Simulation summary

| Formula | System | Theory | Remark | XPS chemical shift of Hf 4f7/2 with respect to Hf bonded to 4 N in TDMAHf vapor [eV] |
|---|---|---|---|---|
| a-HfO2 functionalized with OH at 6.7 groups/nm² | Hf atom (in C4H12HfN2; bonded to 2 N, and to 4 O of the surface) of the adsorbed product of the step O-H* + O-Hf(NMe2)3* → (O)2Hf(NMe2)2* + HNMe2 (earlier: Hf(NMe2)4 binds at O-H and loses NMe2 as HNMe2), at a coverage of 0.84/nm² | HSE06 ΔSCF on r²SCAN+rVV10 geometries | not checked against measurements; one small patch, and a learned potential made the glass; the product may have lower forms; less sure for a transition metal in a compound | 0.04 |